First-principles data

At the r2SCAN+U level, triclinic Ni2WO5 [#2] shows a density of 7.35 g/cm³ and an energy above competing phases of 28 meV/atom.

According to DFT (r2SCAN), trigonal TlYNbO2 [#164] has a formation energy of -2.06 eV per atom.